Calculated properties

The (0 0 1) surface plane of tetragonal NiPd2 [No. 139] (film thickness 16.3 Å) was studied in WC, where its density of states within about 0.2 eV of the Fermi level equals 1.486 states/eV per atom, its spin polarisation near the Fermi level equals -66.55 % and its largest spin moment on one atom equals 0.895 μB.
N at the B position in α-B2Mo (12.5% N doping) was studied in r2SCAN, where its density of states within about 0.4 eV of the Fermi level equals 0.320 states/eV per atom.
Within HSE12s, Ag4Au4Sn [Imm2] is found to have a theoretical band gap of 0.0 eV.
The (3 1 1) surface plane of L12 Fe3Ge (film thickness 6.5 Å) was studied in HSE06, where its density of states within about 0.2 eV of the Fermi level equals 0.346 states/eV per atom, its spin polarisation near the Fermi level equals -4.73 % and its largest spin moment on one atom equals 3.098 μB.
monoclinic CFe2Ge2ScY [No. 8] was studied in MACE-MPA-0 (machine-learned potential), where its lowest optical phonon at the zone centre (negative if imaginary) equals 102.8 cm⁻¹.
hexagonal InNi6Sn [No. 187] was studied in RPA@r2SCAN, where its energy of formation equals -0.2 eV per atom.
monoclinic Ag2GeHgS3Te [No. 8] was studied in r2SCAN, where its energy of formation equals -0.2 eV per atom.
CaLaY2In8 [R3m] was studied in MACE-MPA-0 (machine-learned potential), where its energy of formation equals -0.4 eV per atom.
Within r2SCAN+rVV10, Hg at the Ga position in orthorhombic GaMg2N4Sb [No. 31] (sublattice concentration 1/4) is found to have a substitution energy of 5.0 eV.
Within HSE06, Ti at the Cr position in tetragonal CrTa2 [No. 139] (sublattice concentration 1/9) is found to have a density of states within about 0.4 eV of the Fermi level of 0.772 states/eV per atom.
Within HSE06, the (1 0 0) surface plane of tetragonal GeSn4Te5 [No. 79] (film thickness 14.7 Å) is found to have an ionization potential of 4.5 eV.
The (0 1 0) surface plane of rhombohedral Cd4HgSe2Te3 [No. 160] (film thickness 4.5 Å) was studied in HSE06, where its surface energy equals 0.2 J/m².